Simulation summary

Task: estimate the r²SCAN+rVV10 result for hexagonal Mg(0001)/hexagonal MgB2(0001).
Answer: work of separation per unit area 3.72 J/m², shortest interatomic distance across the interface 2.35 Å and contact potential across the interface -1.70 eV

Q: What does r²SCAN+rVV10 give for I41/amd YSi2(001) on Cmcm BaPdS2(010)?
A: The shortest interatomic distance across the interface is 2.19 Å and the interfacial dipole energy is 1.56 eV.

Task: estimate the r²SCAN+rVV10 with HSE06 band edges result for Mo0.5W0.5Se2 on ZrSe2 (remark: this method failed a lab check: barrier for holes).
Answer: band offset VBM(ZrSe2) − VBM(Mo0.5W0.5Se2) -0.509 eV

Q: What does r²SCAN+rVV10 give for P-3m1 Pr2O3(0001) on Fd-3m Ge(111)?
A: The work of separation per unit area is 0.524 J/m², the shortest interatomic distance across the interface is 1.90 Å and the interfacial dipole energy is -2.63 eV.

Task: estimate the r²SCAN+rVV10 result for orthorhombic ScAlN2(100) [wurtzite (11-20)]/orthorhombic CsCuO(110).
Answer: work of separation per unit area 0.993 J/m², shortest interatomic distance across the interface 1.86 Å and interfacial dipole energy 3.76 eV

Q: What does r2SCAN meta-GGA give for hexagonal ScHf5 [P-62m, hexagonal]?
A: The formation enthalpy is 0.00 eV/atom.

Q: What does r2SCAN meta-GGA give for Zn4Se3S [P-43m]?
A: The density ρ is 5.02 g/cm³, the energy above the convex hull of competing phases is 7 meV/atom and the energy of cohesion is 2.93 eV/atom.

Task: estimate the r²SCAN+rVV10 with HSE06 band edges result for a hexagonal MoTe2(0001)/tetragonal SnO2(100) stack.
Answer: band offset VBM(MoTe2) − VBM(SnO2) 2.90 eV and band offset CBM(MoTe2) − CBM(SnO2) 1.26 eV

Task: estimate the r²SCAN+rVV10 result for BL V2NiSe4.
Answer: spacing between the closest atomic planes of the two layers 3.04 Å

Task: estimate the r2SCAN meta-GGA result for tetragonal ordered Hf0.5Ti0.5N [P4/mmm, tetragonal].
Answer: film strain on (001) diamond for the best lattice match with symmetry preserved 14.3 %, minimal coincident interface area with diamond(001) within 2% mismatch 95 Å², lattice mismatch strain with (001) diamond for the best simple match that retains symmetry 14.3 % and film strain on (001) diamond in the best-matching simple epitaxial relationship 14.3 %

Q: What does r²SCAN+rVV10 give for cubic TiN(100)/orthorhombic In4Se3(010) (remark: this method failed a lab check: work of separation)?
A: The work of separation per unit area is 0.448 J/m².

Task: estimate the r2SCAN meta-GGA result for the Ba–InAlAs2(001) interface.
Answer: γ_int -1.71 J/m²

Task: estimate the r²SCAN+rVV10 result for InSe(0001) (P63/mmc)/orthorhombic GeS(001).
Answer: work of separation per unit area 0.197 J/m², shortest interatomic distance across the interface 3.31 Å and interfacial dipole energy 0.00199 eV

Task: estimate the r²SCAN+rVV10 result for tetragonal BaHI(001)/rhombohedral AgInO2(01-12).
Answer: work of separation per unit area 0.360 J/m², shortest interatomic distance across the interface 3.19 Å and interfacial dipole energy -0.309 eV

Q: What does r²SCAN+rVV10 give for I-42d MgGeAs2(001) on C2/m Ga2O3(100)?
A: The work of separation per unit area is 0.830 J/m², the shortest interatomic distance across the interface is 2.03 Å and the interfacial dipole energy is -0.323 eV.

Task: estimate the r²SCAN+rVV10 result for bct In(110)/rhombohedral KPrTe2(10-14) (remark: this method failed a lab check: work of separation).
Answer: work of separation per unit area 0.454 J/m²

Q: What does r²SCAN+rVV10 give for zircon-type TaBO4?
A: The r2SCAN+rVV10 work of adhesion Wad with Ag(001) is 0.48 J/m², the r2SCAN+rVV10 interfacial energy with Ag(001) is 2.04 J/m² and the wetting ratio with the silver (001) surface calculated using r2SCAN with the rVV10 van der Waals correction is 0.19.

Q: What does r²SCAN+rVV10 give for Fdd2 Ba3P4(010) on Pmn21 Cu2ZnSiS4(010)?
A: The work of separation per unit area is 0.665 J/m², the shortest interatomic distance across the interface is 2.21 Å and the interfacial dipole energy is -1.14 eV.

Task: estimate the r2SCAN meta-GGA result for rhombohedral CrTiN2(10-14) surface [R-3m, rhombohedral].
Answer: work function φ 3.22 eV

Q: What does r²SCAN+rVV10 give for face-centered cubic Ag(110)/zircon-type CaCrO4(100) (remark: this method failed a lab check: work of separation)?
A: The work of separation per unit area is 0.663 J/m².

Q: What does r²SCAN+rVV10 with HSE06 band edges give for I-42d CuGaTe2(110) on P-3m1 SrMg2N2(10-11)?
A: The band offset VBM(CuGaTe2) − VBM(SrMg2N2) is 0.785 eV and the band offset CBM(CuGaTe2) − CBM(SrMg2N2) is -0.961 eV.

Task: estimate the r²SCAN+rVV10 result for orthorhombic NbB(010)/orthorhombic Nb3B4(001).
Answer: work of separation per unit area 7.30 J/m², shortest interatomic distance across the interface 2.57 Å and contact potential across the interface 0.0301 eV

Q: What does r²SCAN+rVV10 give for Pn-3m Cu2O(110) on Pnma K2SO4(010)?
A: The work of separation per unit area is 0.675 J/m², the shortest interatomic distance across the interface is 1.90 Å and the interfacial dipole energy is 1.61 eV.

Q: What does r²SCAN+rVV10 give for I4/mmm In(110) on Pbcn AlTaO4(010)?
A: The shortest interatomic distance across the interface is 2.58 Å and the interfacial dipole energy is 0.144 eV.

Q: What does r²SCAN+rVV10 with HSE06 band edges give for a vertical WTe2/phosphorene heterostructure of monolayers?
A: The band offset CBM(WTe2) − CBM(phosphorene) is 0.158 eV.

Task: estimate the r²SCAN+rVV10 result for rhombohedral AlF3(01-12)/tetragonal NiSi3P4(102).
Answer: work of separation per unit area 0.563 J/m², shortest interatomic distance across the interface 1.75 Å and interfacial dipole energy 1.12 eV

Q: What does r2SCAN meta-GGA give for tetragonal Rh2CdSi [P4/mmm, tetragonal]?
A: The bulk modulus B is 184 GPa.

Task: estimate the r²SCAN+rVV10 with HSE06 band edges result for a trigonal CuScS2(11-20)/orthorhombic SiSe2(100) stack.
Answer: band offset VBM(CuScS2) − VBM(SiSe2) 1.33 eV and band offset CBM(CuScS2) − CBM(SiSe2) 0.522 eV

Task: estimate the r2SCAN meta-GGA result for orthorhombic CaAuGa [Pnma, orthorhombic].
Answer: r2SCAN work of adhesion to Al(111) 1.13 J/m², specific interfacial energy in contact with aluminum (111) using the r2SCAN functional 0.55 J/m² and adhesion-to-cohesion ratio for contact with aluminum (111) at the r²SCAN level 0.60

Task: estimate the r²SCAN+rVV10 result for monolayer PtSe2 on Ti3C2Cl2.
Answer: energy per unit area to separate the interface into unrelaxed slabs 0.244 J/m², interfacial spacing 3.42 Å, contact work function 4.52 eV and vacuum level with the sheet relative to that without it 0.153 eV

Q: What does r²SCAN+rVV10 give for orthorhombic Pd2B(010)/hexagonal Ru(10-10), lattice match 3?
A: The work of separation per unit area is 3.91 J/m², the shortest interatomic distance across the interface is 2.04 Å and the contact potential across the interface is -0.344 eV.

Task: estimate the r²SCAN+rVV10 result for hexagonal NbSe2(0001)/orthorhombic LiC(112) (remark: this method failed a lab check: work of separation).
Answer: work of separation per unit area 0.273 J/m²